{"formula": "(011)-oriented Tb2Ni2Zn surface", "sg": "Immm, no. 71", "case": "no spin", "xc": "r²SCAN", "work function Φ [eV]": 2.93}
{"formula": "AlAs", "sg": "P4_2/mnm, no. 136", "xc": "r²SCAN", "density [g cm⁻³]": 3.53, "E_compound − E_competing phases [meV atom⁻¹]": 73, "cohesive energy per atom [eV per atom]": 3.78, "experiment": "AlAs (zincblende, F-43m): density 3.7 g/cm³ (298 K), cohesive energy 179 kcal/mol"}
{"formula": "BeCrO4", "sg": "P3121", "xc": "HSE", "calculated electronic band gap [eV]": 3.96}
{"formula": "Cs2AgUBr6", "sg": "I4/m, no. 87", "xc": "r2SCAN+rVV10", "average volume per atom [Å3/atom]": 36.2}
{"formula": "Ru8GeSi7", "sg": "Pm-3m", "xc": "r²SCAN", "formation energy [eV per atom]": -0.59}
{"formula": "Pt2W3O12", "sg": "Cmm2, no. 35", "xc": "r²SCAN", "largest atomic magnetic moment [μB]": 0.96, "saturation magnetization [T]": 0.00, "magnetic energy difference ΔE = E_other − EFM (lowest-energy other order) [meV per magnetic atom]": -12}
{"formula": "Th3CO4", "sg": "R-3m, no. 166", "xc": "r²SCAN", "modulus of elasticity in shear [GPa]": 87, "tensile modulus [GPa]": 226}
{"formula": "HgBe3I6", "sg": "R-3, no. 148", "xc": "r2SCAN+rVV10", "modulus of elasticity in shear [GPa]": 5, "tensile modulus [GPa]": 13}
{"formula": "Zr5Ge4", "sg": "P6_3/mcm, no. 193", "xc": "DFT-LDA", "modulus of elasticity in shear [GPa]": 90, "tensile modulus [GPa]": 222}
{"formula": "GdIn16VAs6Se36", "sg": "P1", "xc": "r2SCAN+rVV10", "remark": "the magnetic order is undecided", "net magnetization [μB/atom]": 0.08}
{"formula": "Y2ScIrW2O12", "sg": "P2_1, no. 4", "xc": "r²SCAN", "density [g cm⁻³]": 7.51, "E_compound − E_competing phases [meV atom⁻¹]": 33, "cohesive energy per atom [eV per atom]": 6.67}
{"formula": "(120)-oriented Cr2VBO6 surface", "sg": "Pnma, no. 62", "xc": "r²SCAN", "surface energy [J m-2]": 1.71}
{"formula": "CsLaZnTe3", "sg": "Cmcm, no. 63", "xc": "r2SCAN+rVV10", "density [g cm⁻³]": 5.22, "E_compound − E_competing phases [meV atom⁻¹]": -3, "cohesive energy per atom [eV per atom]": 3.72, "experiment": "density 5.248 g/cm³ (orthorhombic, 153 K, calculated from X-ray cell)"}
{"formula": "Mn2Fe2BSb2", "sg": "I4/m, no. 87", "xc": "r²SCAN", "average volume per atom [Å3/atom]": 14.7}
{"formula": "(0001)-oriented Hf6Pb3C4 surface", "sg": "P-6m2, no. 187", "xc": "r²SCAN", "surface energy [J m-2]": 0.13}
{"formula": "RhTaO4", "sg": "P2/c, no. 13", "xc": "HSE", "calculated electronic band gap [eV]": 2.70}
{"formula": "Ni5PtZn2", "sg": "I4/mmm, no. 139", "xc": "r²SCAN", "modulus of elasticity in shear [GPa]": 78, "tensile modulus [GPa]": 207}
{"formula": "marcasite-type NaO2", "xc": "r²SCAN", "density [g cm⁻³]": 2.31, "E_compound − E_competing phases [meV atom⁻¹]": -30, "cohesive energy per atom [eV per atom]": 3.11, "experiment": "density 2.25 g/cm³ (marcasite type (III), below -77 C)"}
{"formula": "CuAlCOCl4", "sg": "P-1, no. 2", "xc": "derived from HSE06, and from the study of self-trapping (r2SCAN+rVV10, with the carrier's self-interaction removed)", "calculated band gap minus the self-trapped hole level depth [eV]": 3.40}
{"formula": "NaLiHfZr3N6", "sg": "P3_112, no. 151", "xc": "r²SCAN", "formation energy [eV per atom]": -1.63}
{"formula": "Li2Ni12As7", "sg": "P-6, no. 174", "xc": "r2SCAN+rVV10", "average volume per atom [Å3/atom]": 12.8}
{"formula": "ZrNb2Cl6", "sg": "P-1", "xc": "r2SCAN+rVV10", "average volume per atom [Å3/atom]": 22.2}
{"formula": "V4O9", "sg": "C2/c", "xc": "r2SCAN+U", "formation energy [eV per atom]": -2.37}
{"formula": "BeGeN2", "sg": "P-4m2, no. 115", "xc": "r²SCAN", "E_compound − E_competing phases [meV atom⁻¹]": 6}
{"formula": "ScTaO4", "sg": "Cmmm", "xc": "r²SCAN", "density [g cm⁻³]": 6.76, "E_compound − E_competing phases [meV atom⁻¹]": 52, "cohesive energy per atom [eV per atom]": 7.32}
{"formula": "thortveitite-type In2Si2O7", "xc": "HSE", "calculated min. direct gap [eV]": 4.79, "calculated energy gap including spin-orbit interaction [eV]": 4.72}
{"formula": "InVO4", "sg": "P-1, no. 2", "xc": "r2SCAN+rVV10", "density [g cm⁻³]": 5.81, "cohesive energy per atom [eV per atom]": 5.45, "experiment": "InVO4 (phase not stated): density 4.61 g/cm³ (crystalline phase)"}
{"formula": "Fe4Ge(BO3)4(SO4)2", "sg": "P-3, no. 147", "xc": "r2SCAN+U+rVV10", "incompressibility [GPa]": 82}
{"formula": "Sc6Pd7Al16", "sg": "R3m, no. 160", "case": "N_i defect", "xc": "r²SCAN", "binding energy of a single interstitial N atom [eV]": 4.27, "change in cell volume induced by one extra nitrogen atom [Å3]": -4.7, "Δμ_tot of the cell upon incorporation of a single N atom [μB]": 0.00}
{"formula": "(100)-oriented NbFeSn surface", "sg": "F-43m, no. 216", "xc": "r²SCAN", "work function Φ [eV]": 3.65}
{"formula": "Co3Ni2BeGe3", "sg": "P6_3/mcm, no. 193", "xc": "r²SCAN", "average volume per atom [Å3/atom]": 11.2}
{"formula": "Cu2ZnSiSe4", "sg": "P-42_1m, no. 113", "xc": "r²SCAN", "density [g cm⁻³]": 5.26, "E_compound − E_competing phases [meV atom⁻¹]": 21, "cohesive energy per atom [eV per atom]": 3.48, "experiment": "Cu2ZnSiSe4 (Pmn21): density 5.25 g/cm³"}